First-principles data

Q: What does r2SCAN+rVV10 give for a neutral Mo vacancy in 3R-MoSe2 in R3m (Mo-rich)?
A: The unrelaxed formation energy is 6.19 eV and the change of net moment is 0.0 μB.

Task: estimate the r2SCAN meta-GGA result for a neutral Sb vacancy in NiAs-type PtSb in P63/mmc (Sb-rich).
Answer: unrelaxed formation energy 1.83 eV and change of net moment 0.0 μB

Task: estimate the r2SCAN+rVV10 result for a neutral tin vacancy in tetragonal EuSnP in P4/nmm (Sn-rich growth conditions).
Answer: unrelaxed formation energy 1.58 eV and change of net moment -0.3 μB

Task: estimate the r2SCAN+rVV10 result for a neutral tellurium vacancy in rhombohedral Bi2GeTe4 in R-3m (Wyckoff position 6c at (0, 0, 0.13), Te-rich limit).
Answer: unrelaxed formation energy 1.85 eV and change of net moment 0.0 μB

Task: estimate the r2SCAN meta-GGA result for a neutral S vacancy in VS in Cmcm (S-rich).
Answer: unrelaxed formation energy 4.51 eV and change of net moment 0.0 μB

Task: estimate the r2SCAN+rVV10 result for a neutral Sb vacancy in Sb4Se3S3 in P21/m (site 2e at 0.68 0.25 0.53, Sb-rich).
Answer: unrelaxed formation energy 3.38 eV and change of net moment 1 μB

Task: estimate the r2SCAN meta-GGA result for a neutral titanium vacancy in triclinic ordered TiGe0.125Si0.875 in P-1 (2i site at (0.09, 0.41, 0.13), Ti-rich conditions).
Answer: unrelaxed formation energy 3.30 eV and change of net moment 0.0 μB

Task: estimate the r2SCAN meta-GGA result for a neutral Ge vacancy in Cr3GeN in P-421m (Ge-rich).
Answer: unrelaxed formation energy 1.65 eV and change of net moment 0.0 μB

Q: What does r2SCAN meta-GGA give for a neutral palladium vacancy in tetragonal Sr4PdTl3 in P4/mmm (Pd-rich growth conditions)?
A: The unrelaxed formation energy is 1.00 eV and the change of net moment is 0.0 μB.

Task: estimate the r2SCAN meta-GGA result for a neutral C vacancy in Sc3C4 in P4/mnc (site 4e at 0 0 0.46, C-rich).
Answer: unrelaxed formation energy 1.34 eV and change of net moment 0.0 μB

Task: estimate the r2SCAN meta-GGA result for a neutral Mg vacancy in Mg2Ru5B4 in Pbam (Mg-rich).
Answer: unrelaxed formation energy 3.18 eV and change of net moment 0.0 μB

Q: What does r2SCAN meta-GGA give for a neutral Co vacancy in MoCoB in Pnma (Co-rich)?
A: The unrelaxed formation energy is 2.31 eV and the change of net moment is 0.0 μB.